First-principles data

Formula, Space group, Case, Method, Remark, Result
tetragonal GeO2, -, "complex of Al incorporated on the Ge sublattice and H in an interstitial position, charge 0, atom: O with 2 Ge at 1.86 to 1.87 Å and 1 Al at 1.88 Å, 1.9 Å from the defect", DFT-r2SCAN, -, ground-state q_Bader(O) -1.39 e; Bader charge difference Δq of O (defective minus pristine crystal) -0.10 e
non-crystalline SiO2 with 4.1 surface OH groups per square nanometer, -, "reaction O-H* + PH3 → O-PH2* + H2, surface cell area 1.45 nm², p = 10 Pa", transition-state theory on optB88-vdW//r2SCAN+rVV10, r2SCAN+rVV10 missed its lab check on sticking probabilities; one patch of a glass that a learned potential made; the slab has a lower form, "k_B T² d ln k/dT for the reaction from the adsorbed state at 250 °C 2.76 eV; log k (base 10, k in s⁻¹) for the surface reaction from the adsorbed state at 250 °C -15.6; base-10 logarithm of the reverse rate coefficient in s⁻¹ at 250 °C -12.6; log10 of the reactive sticking probability at 250 °C -26.1"
splitting of COOH* into CO* + OH* on the mixed aluminum/rhodium-terminated RhAl(110) surface, -, -, r2SCAN+rVV10//rev-vdW-DF2, the same calculation in rev-vdW-DF2 missed its lab check; the saddle is mainly another motion than the bond's breaking, activation barrier relative to the adsorbed reactant 0.68 eV
interstitial chlorine just below the aluminum-terminated (001) surface of θ-phase CuAl2, -, "1.4 chlorine atoms per nm², in the most stable of the sites lying 2.15 to 4.3 Å under the surface", r2SCAN+rVV10 on rescaled rev-vdW-DF2 geometries, "the same calculation in rev-vdW-DF2 missed its lab check on pure metals; metastable, as a structure with a displaced host atom lies lower", "chlorine incorporation energy for μ_Cl = E(HCl) − ½ E(H2) (gas-phase references, negative if exothermic) 2.70 eV; ΔE relative to on-surface Cl 4.30 eV"
IrAl, No. 221, "N in an interstitial position, a further low-energy position, N adjacent to 4 Al and 2 Ir, 1.50 Å off the closest undisplaced Ir site", DFT-r2SCAN, "the real crystal is probably full of vacancies, unlike this ideal one", "N vibrational energy ħω (lowest of three modes, frozen host lattice) 35 meV; ħω_2 of N in the frozen host (ω_1 ≤ ω_2 ≤ ω_3) 44 meV; vibrational quantum hν of N in a rigid host (stiffest of three modes) 115 meV"
ZnInGaO4, R3m, "Pt on In's site, ordered model, charge +1, no free-carrier scattering, 1e20 defects/cm³, averaged over directions", HSE06 (partly with r2SCAN force constants) + T-matrix and Boltzmann transport, "the same calculation in r2SCAN missed its lab check on dopants that give free carriers; the real, disordered material conducts heat much less well", lattice thermal conductivity at 300 K with defect scattering from the mass difference only 22.8 W/(m·K)
"borophosphosilicate glass (Si28B6P4O75, B:P:Si = 3:2:14)", -, "one Cl2 molecule, at the diffusion bottleneck of one supercell, ring containing 11 Si, 2 B, 1 P and 14 O, centred 1.82 Å from the nearest atom of the undistorted network, closest approach Cl···O 2.68 Å", r2SCAN+rVV10, not checked against measurements; the glass is a bond-switching model, "permeation activation energy E_P (maximum along the most favorable pathway through the glass, measured from the free gas) 1.04 eV; activation energy for diffusion, from the most stable site to the top of the easiest path through the glass 1.57 eV; zero-point contribution to the permeation barrier 0.04 eV"
"ZrO2 (polar orthorhombic, No. 29) doped with Y and Ta on 6.25% and 6.25% of the cation sites respectively", -, "fully relaxed Zr28Y2Ta2O64 supercell, one special quasi-random structure", DFT-PBEsol, not checked against measurements, mean electronic dielectric constant 5.50
first transition state in the aqueous cleavage of the Si-O bond of Si(OSi(OH)3)2F-OSi(OH)3 (a cluster model of SiO2) by water (helped by H3PO4), -, "3 further explicit waters, etchant at 1 mol/L, associative path; at this point: Si-O forms", B3LYP-D4/C-PCM, -, "Si–O distance to the leaving group 1.625 angstrom; imaginary frequency magnitude 109 1/cm; r(Si–O, forming) 2.229 angstrom; angle between the incoming and leaving groups at the reaction center 80 deg"
"Sc/F co-substituted polar orthorhombic Hf0.5Zr0.5O2, Sc at 6.25% of the cation sublattice and F at 3.12% of the anion sublattice", -, "fully relaxed (zero stress), one Hf15Zr15Sc2O62F2 SQS realization, single ferroelectric domain, Voigt axes 1 ∥ long lattice vector and 3 ∥ P counted from fluorite", DFT-PBEsol, not checked against measurements, elastic tensor component C44 84 GPa; elastic tensor component C55 86 GPa; elastic tensor component C66 122 GPa
amorphous-phase In2O3, -, "In atom (bonded to 5 O; to 6 O without the defect; 3.97 Å from the defect) at interstitial H (charge -1; as H on metal; nearest metals In at 1.9 Å, In at 2.0 Å, In at 2.8 Å, In at 2.8 Å and In at 3.1 Å)", LAK on r2SCAN geometries, "such values missed their lab check, which had only other elements; a learned potential made the glass; usually not the lowest form at this charge; includes a lasting rearrangement of the glass", ¹¹⁵In NQCC (C_Q) -225 MHz
a-Si3N4 with 4.3 F/nm² and 4.3 NH/nm², -, "reaction N-H* + RuO4 → N-RuO3(OH)*, 1.16 nm² of surface per supercell", optB88-vdW//r2SCAN+rVV10, not checked against measurements; a structure isn't fully relaxed; its edge-sharing tetrahedra may be unusually reactive; one patch of a glass that a learned potential made; the slab has a lower form, "final-state energy with products adsorbed, relative to reactants at infinite separation 0.53 eV"
3C-SiC, No. 216, "diffusion of interstitial Ar, path: the lowest for long-range travel, charge 0", DFT-r2SCAN, not checked against measurements, "migration energy ΔE_m 1.67 eV; migration volume (positive if pressure raises the barrier) 3.1 Å3; strain derivative of the migration barrier for biaxial strain in the (001) plane (tensile positive), minimum over orientations -83 meV/%; highest slope of migration energy vs. tensile biaxial strain in the (001) plane among hop orientations -29 meV/%; min. dE_m/dε over orientations (uniaxial stress ∥ [110], tensile ε > 0) -178 meV/%; max. dE_m/dε over orientations (uniaxial stress ∥ [110], tensile ε > 0) 90 meV/%"
H/Si(110) at a coverage of one H on every top-layer Si atom, -, "etch step (*Si)(*SiH)2SiH + HF(g) + H2O(g) → (*SiH)2SiHF + *SiH + H2O(g) (HF breaking the Si-Si back bond, with H2O as the proton's relay), simulation box with 1.25 nm² in-plane area", HSE06-D3(BJ)//r2SCAN+rVV10 with a ωB97M-V cluster correction, r2SCAN+rVV10 missed its lab check on barriers; a higher saddle may lie on the way; the saddle covers only part of the step, reaction barrier measured from the adsorbed initial state 1.78 eV; relative TS energy (separated reactants = 0) 1.13 eV; activation energy of the reverse reaction starting from the adsorbed products 1.98 eV
Mo, No. 229, "freestanding 0.18 nm thick membrane with (111) surface orientation, made, 2-layer slab at 300 K, current in the [10-1] direction", PBEsol on rescaled r2SCAN geometries, not checked against measurements, ballistic conductance per width G/W at -0.2 eV relative to the Fermi level 0.0001 G₀/nm; ballistic conductance per width G/W at -0.1 eV relative to the Fermi level 0.000 G₀/nm; ballistic conductance per width G/W at +0.1 eV relative to the Fermi level 0.000 G₀/nm; ballistic conductance per width G/W at +0.2 eV relative to the Fermi level 0.0001 G₀/nm
decomposition of surface-bound CH3C(CH3)OH to surface-bound CH3C(CH2)OH and hydrogen adatom on Co(0001), -, -, rev-vdW-DF2, -, stretched C-H bond length in the TS geometry (bond breaking) 1.42 angstrom; magnitude of the TS imaginary frequency with the slab atoms held fixed 721 1/cm; net QTAIM charge on the adsorbate in the transition state -0.23 e; zero-point energy correction to the forward activation energy -0.13 eV
pristine W(110), -, "bis(ethylbenzene)molybdenum adsorbed on a full inhibitor layer of trimethoxy(propyl)silane (bound by Si(nPr)(OMe)3 → SiC5H13O2* + CH2O* + ½ H2; 2.0 per nm²), less one molecule per cell,, 1.48 nm² of surface per supercell", transition-state theory on optB88-vdW//r2SCAN+rVV10, not checked against measurements; the reference layer relaxed to a lower form; with estimated vibrations, Arrhenius activation energy for molecular desorption (250 °C) 1.31 eV; log10 of the molecular desorption rate constant in s⁻¹ at 150 °C 4.3; log10 of the molecular desorption rate constant in s⁻¹ at 250 °C 7.3; log10 of the molecular desorption rate constant in s⁻¹ at 350 °C 9.3
CH3CH(ads) → CH3C(ads) + H(ads) on Si-terminated CoSi2(111), -, -, harmonic transition-state theory on r2SCAN+rVV10//rev-vdW-DF2, the same calculation in rev-vdW-DF2 missed its lab check on barriers, "log10 k_fwd (s⁻¹) at 200 °C 0.4; log10 k_fwd (s⁻¹) at 300 °C 2.7; log10 k_fwd (s⁻¹) at 400 °C 4.4; log10 of the reverse rate coefficient in s⁻¹ per surface site at 300 °C, for unit coverages of the reacting species 6.4"
a single W adatom on Rh(111), -, -, DFT-PBEsol, the same calculation in r2SCAN+rVV10 missed its lab check on barriers, hopping barrier along the easiest diffusion direction 0.466 eV
gas-phase dissociative ionization e⁻ + Hf(NMe2)4 → Hf(NMe2)3⁺ + NMe2 + 2 e⁻, -, -, PBE0-D3(BJ)//ωB97X-D3(BJ), not checked against measurements, thermodynamic energy threshold E_thr at 0 K 9.19 eV
transition state of the gas-phase abstraction Ru(chd)(CO)3 + OH → Ru(cyclo[CH2CHCHCHCHCH])(CO)3 + H2O, -, "doublet path; chd: 1,3-cyclohexadiene", ωB97X-D3(BJ), -, C···H separation in the bond undergoing cleavage 1.17 angstrom; MBO of the breaking C–H bond 0.76; length of the developing oxygen–hydrogen bond 1.46 angstrom; Mayer bond index for the forming O-H bond 0.28
first intermediate in the aqueous cleavage of the Si-O bond of Si(OH)2F-OSiH3 (a cluster model of SiO2) by water (helped by HF), -, "3 further explicit waters, etchant at 1 mol/L, associative path; at this point: adduct", B3LYP-D4/C-PCM, -, Si–O distance to the leaving group 1.767 angstrom
clean C54-TiSi2(001), -, "reaction HfCl4 → HfCl3* + Cl* at a full inhibitor layer of (dimethylamino)trimethylsilane (bound by SiMe3(NMe2) → SiC3H9* + C2H6N*; 1.3 per nm²), 1.57 nm² of surface per supercell", r2SCAN+rVV10, "not checked against measurements; the inhibitors move aside, over an unknown barrier; the slab has a lower form; the top may be a constrained point on the way into the layer", "E_TS − E(separated reactants) -0.45 eV; change in transition-state energy on inhibition, inhibited minus uninhibited, most favourable site on each surface 2.95 eV"
F_O in amorphous In-Ga-Zn-O (In:Ga:Zn = 1:2:1), -, "nearest neighbors of the original O atom: Zn (1.99 Å), In (2.16 Å), Ga (2.18 Å), In (2.23 Å), E_F = E_C, vs. ½F2 and ½O2", HSE06 (relaxed in HSE06), a learned potential made the glass; not checked against measurements; one site in one model, charged-state formation energy (q = +1) -0.99 eV
ferroelectric LiTaO3, R3c, Si on O's site, DD-RSH-CAM, an unsure finite-size correction, trap level E_t − E_v (6+/4+) 4.90 eV; trap depth E_c − E_t (6+/4+) 1.72 eV
gas-phase reaction GaCl3(thf) → GaCl3 + THF, -, thf: tetrahydrofuran, PBE0-D3(BJ), this method missed its lab check, ΔH_diss(298 K) of the bond 110.4 kJ mol⁻¹; molar reaction entropy Δ_rS_m at 298 K and 1 bar 160 J/(mol K)
Nb2Se, No. 12, "r2SCAN-relaxed structure, b < c < a", r2SCAN with spin–orbit coupling + Boltzmann transport with a constant mean free path, not checked against measurements, "orbital magnetoresistance with the field perpendicular to the current (three-axis average, field × mean free path = 100 T nm) 3.4 %; orbital magnetoresistance with the field perpendicular to the current (three-axis average, field × mean free path = 1000 T nm) 91 %; three-axis-averaged longitudinal orbital magnetoresistance at Bλ = 100 T·nm 1.6 %; three-axis-averaged longitudinal orbital magnetoresistance at Bλ = 1000 T·nm 41 %"
aqueous cleavage of the Si-H bond of Si(BH3⁻)(SiH3)(OH)-H (a cluster model of silicon with boron) by F⁻, -, "3 added explicit waters, c(etchant) = 1 mol/L, associative path instead of the lowest path located", LC-ωPBE-D3(BJ)/SMD//B3LYP-D4, this method missed its lab check; continuum solvation is poor at so high a charge, activation free energy at 25 °C (largest rise from the reactants or any earlier minimum) 117.9 kJ mol⁻¹
"4H-SiC:Ga (P63mc, [Ga] = 3.0×10²¹ cm⁻³, 6.25% of C sites)", -, "neutral dopant in a periodic supercell, hexagonal site with 4 Si neighbors, undoped r2SCAN lattice parameters, 3m site symmetry, without SOC", TASK on r2SCAN geometries, "not checked against measurements; another form is close in energy, and other methods may prefer it; the valence band edge is ill-defined", calculated mean energy of the minority-spin Ga p level in the gap (above the valence band edge) 0.46 eV; calculated bottom of the minority-spin Ga p level in the gap (above the valence band edge) -0.64 eV; calculated top of the minority-spin Ga p level in the gap (above the valence band edge) 1.17 eV; filling of the minority-spin Ga p level in the gap 100 %; share on Ga of the minority-spin Ga p level in the gap 32 %
Ta(110) with one top-layer Ta atom replaced by Cl, -, off-site relaxation of Cl, rev-vdW-DF2, -, Cl height above the topmost atoms of the clean surface 1.50 angstrom; Cl off-centering distance 2.07 angstrom; nearest Cl–Ta separation 2.51 angstrom; net Bader charge of Cl -0.71 e; max. host atom displacement 0.20 angstrom
zinc-blende SiGe, F-43m, "vacancy of Si next to interstitial H, an ordered alloy, charge -2, spin 1/2, about Cs symmetry, nucleus: Si with 4 Ge at 2.40 to 2.42 Å, 6.3 Å from the atom with the most spin, mean of 2 alike", PBEsol on HSE06 geometries, -, spin density integrated over the atom's Voronoi cell 0.015 electrons
the gas-phase reaction Al(C2H5)3 → Al(C2H5)2(CH2) + CH3, -, -, a collision-limit estimate on r2SCAN-D4//PBE0-D3(BJ) with Lindemann falloff, not checked against measurements, log10 of the upper limit to the rate constant in s⁻¹ at 300 °C in 100 Pa of N2 -9.1